With rev-vdW-DF2, we obtain for In₃GaTe₂Se₂ (No. 6) a formation energy referenced to the R3m phases of In₃GaSe₄ and In₃GaTe₄ of 8.792 meV per atom.